Computed values

[DSH] TeOSe (space group P21/m): computed largest E_g near the Fermi energy = 1.981 eV, computed E_gap (HOMO-LUMO) = 1.981 eV
[PBEsol] Ca5Au4Ge (space group P4/mmm), (110) surface, 10.0 Å film: electron work function = 2.93 eV
[PBEsol] anti-Th3P4-type Yb4As3, neutral As vacancy defect (VAs), supercell of 28 atoms: mean density of states in a window of roughly ±0.4 eV centred on E_F = 0.355 states/eV per atom
[SevenNet-0 (machine-learned potential)] BaCuAgO2 (space group C2/c): enthalpy of formation = -1.28 eV per atom
[EAM (force field)] Ta8Pd (space group I4/mmm): V/N = 17.9 Å3/atom
[r²SCAN-L] V5Tl (space group Cmmm): computed bandgap energy = 0.00 eV
[r²SCAN] HfPt9Sn2 (space group P4/mmm), Au substituting for Pt (site 3 of 4), 1 in 36: substitution energy = 0.70 eV
[LDA] Hf2Sb (001) (space group I4/mmm), 14.2 Å thick: electron work function = 4.27 eV
[MACE-MPA-0 (machine-learned potential)] Sr2Pt2Al3 (space group C2/m): arithmetic mean of the Voigt and Reuss shear moduli = 36.58 GPa, Hill-averaged Young's modulus = 92.23 GPa, Poisson's ratio (Hill) = 0.261, longitudinal wave speed c_L in a polycrystal = 4.073 km s⁻¹, polycrystalline transverse sound velocity = 2.318 km s⁻¹, Debye temperature Θ_D from the average sound velocity = 271.6 K
[MACE-MPA-0 (machine-learned potential)] MnFe (10-10) (space group P-3m1), 6.3 Å thick: surface energy σ = 2.96 J/m^2
[DD-RSH-CAM] Li2SiTeO6 (space group R3): computed largest E_g near the Fermi energy = 7.952 eV, computed E_gap (HOMO-LUMO) = 7.952 eV
[HSE06] PdCuAl2 (space group Fm-3m), Ni-for-Pd substitution (NiPd), 1 in every 8 substituted: substitution energy = 0.71 eV
[r²SCAN] Ca2Ag3In2 (001) (space group C2/m), 13.1 Å thick: mean density of states in a window of roughly ±0.2 eV centred on E_F = 0.456 states/eV per atom
[LDA] ZrTeSe4 (space group P2/m), freestanding sheet, 1 ML: ionization potential = 5.92 eV
[PBEsol] Nb2AlC MAX phase (space group P63/mmc), Ag substituting for Al, 1 in 8: mean density of states in a window of roughly ±0.4 eV centred on E_F = 0.410 states/eV per atom
[HSE06] Hf2CrN3 (001) (space group I4/mmm), 6.6 Å thick: mean density of states in a window of roughly ±0.2 eV centred on E_F = 0.206 states/eV per atom, near-E_F spin polarization = 0.03 %, largest on-site spin moment = 3.086 μB